When an ultrathin sheet of BiSc$_3$Se$_2$TeS$_3$ is calculated with LDA (remark: doubtful: it includes the strain energy of another functional's geometry), the enthalpy of mixing from the two-dimensional end members BiSc$_3$Se$_2$Te$_4$ and BiSc$_3$Se$_2$S$_4$ of the same structure type is -5.722 meV/atom.